Calculations on PdSe$_4$Y$_5$ (C2/m, monoclinic) with r²SCAN yield a mean Bader charge (Y) of 1.73 e, a mean Bader charge (Pd) of -2.30 e and a mean Bader charge (Se) of -1.59 e.

Calculations on CuNi$_6$S$_8$ (R$\bar{3}$, rhombohedral) with r²SCAN yield a mean Bader charge (Cu) of 0.60 e, a mean Bader charge (Ni) of 0.64 e and a mean Bader charge (S) of -0.56 e.

With r²SCAN, we obtain for O$_{11}$SrTa$_4$ (P6$_3$22, hexagonal) a mean Bader charge (Sr) of 1.67 e, a mean Bader charge (Ta) of 3.06 e and a mean Bader charge (O) of -1.27 e.

With r²SCAN+rVV10, we obtain for La$_4$PdSe$_3$ (P2/c, monoclinic) a mean Bader charge (La) of 1.55 e, a mean Bader charge (Pd) of -1.76 e and a mean Bader charge (Se) of -1.48 e.

Calculations on NiIr2Ge3 (R-3c) with r²SCAN yield a mean Bader charge (Ni) of -0.02 e, a mean Bader charge (Ir) of -0.73 e and a mean Bader charge (Ge) of 0.50 e.

Calculations on AlLaMg$_{14}$ (P$\bar{6}$m2, hexagonal) with r²SCAN yield a mean Bader charge (La) of -1.87 e, a mean Bader charge (Mg) of 0.34 e and a mean Bader charge (Al) of -2.89 e.

Calculations on Co$_2$In$_3$Sc$_3$Zn (P$\bar{6}$, hexagonal) with r²SCAN yield a mean Bader charge (Sc) of 1.47 e, a mean Bader charge (Co) of -1.11 e, a mean Bader charge (Zn) of -0.84 e and a mean Bader charge (In) of -0.45 e.

With r²SCAN+rVV10, we obtain for C$_{15}$H$_{11}$FO (P$\bar{1}$, triclinic) a mean Bader charge (C) of 0.07 e, a mean Bader charge (H) of 0.08 e, a mean Bader charge (O) of -1.19 e and a mean Bader charge (F) of -0.69 e.